Computed values

Ba-Mn-Sn compound BaMn2Sn2 (#139), neutral vacant Ba site, 25-atom cell
functional: LDA
density of states within about 0.4 eV of the Fermi level: 0.628 states/eV per atom
net spin moment of the cell: 0.001 μB
largest spin moment on one atom: 3.316 μB